Simulation summary

formula & symmetry & system & functional & remark & result \\
\hline
aluminum nitride & - & N-site S paired with Al-site Zr, charge 0, spin 1, about C3v symmetry, nucleus: S with 3 Al at 2.19 Å and 1 Zr at 2.43 Å, part of the defect, 2.43 Å from the atom with the most spin & PBEsol on HSE06 geometries & - & quadrupole coupling eQVzz/h of ³³S 3.14 MHz; net spin on the atom (in its Voronoi cell) 0.145 electrons \\
wurtzite ZnO & P63mc & S on O's site next to a vacancy of O, charge +1, spin 1/2, about Cs symmetry, nucleus: S with 4 Zn at 2.24 to 2.30 Å, part of the defect, 2.24 Å from the atom with the most spin & PBEsol on HSE06 geometries & this charge is never the stable one & quadrupole coupling eQVzz/h of ³³S -5.99 MHz; net spin on the atom (in its Voronoi cell) 0.045 electrons \\
zinc-blende boron nitride & - & B-site C paired with N-site S, charge +1, spin 1/2, about C3v symmetry, nucleus: S with 3 B at 1.77 Å and 1 C at 1.99 Å, part of the defect, 1.99 Å from the atom with the most spin & DD-PBE0 on HSE06 geometries & - & quadrupole coupling eQVzz/h of ³³S 6.54 MHz; net spin on the atom (in its Voronoi cell) 0.191 electrons \\
gallium arsenide & - & As-site N paired with As-site S, charge 0, spin 1/2, about Cs symmetry, nucleus: S with 4 Ga at 2.42 to 2.72 Å, part of the defect, 2.72 Å from the atom with the most spin & HSE06 & this charge is never the stable one; probably depends on the cell's size & quadrupole coupling eQVzz/h of ³³S 8.09 MHz; field-gradient asymmetry η 0.10; net spin on the atom (in its Voronoi cell) 0.054 electrons; net s spin on the atom (in its PAW sphere) 0.014 electrons; net p spin on the atom (in its PAW sphere) 0.014 electrons; net d spin on the atom (in its PAW sphere) 0.003 electrons \\